Computed values

LDA predicts that Al4P3As (I-42m) has a calculated widest gap near the Fermi level of 1.292 eV and a calculated gap between filled and empty levels of 1.292 eV.
r2SCAN predicts that neutral Heᵢ in ZnCs₂S₂ (Ibam) (supercell of 30 atoms) has a calculated widest gap near the Fermi level of 3.232 eV and a calculated gap between filled and empty levels of 3.232 eV.
LDA predicts that neutral V_S (site 2 of 6) in Mo₃WS₆Te₂ (Pm) (supercell of 24 atoms) has a calculated widest gap near the Fermi level of 0.229 eV and a calculated gap between filled and empty levels of 0.229 eV.
HSE06 predicts that In3AlP3Sb (Pm) has a calculated widest gap near the Fermi level of 0.579 eV and a calculated gap between filled and empty levels of 0.579 eV.